DFT results

Crystal; Symmetry; Theory; ΔHf [eV/atom]
In4TeSeS2; P3m1; LDA; -0.49